Calculated properties

Formula	Symmetry	Case	Method	Disordering temperature from a cluster expansion fitted to a machine-learning potential [K]	Cluster-expansion antisite content at 1000 K based on a machine-learning force field [%]	Energy of ordering from the cluster expansion of a machine-learned force field [meV atom⁻¹]
Pd5AgP	P4/mmm	pair: Ag Pd	PET-MAD, in a cluster expansion on structures that the potential relaxed and DFT didn't	2110	12.8	92
LiLaBiSb	P4/nmm	pair: Bi Sb	PET-MAD, in a cluster expansion on structures that the potential relaxed and DFT didn't	734	26.4	22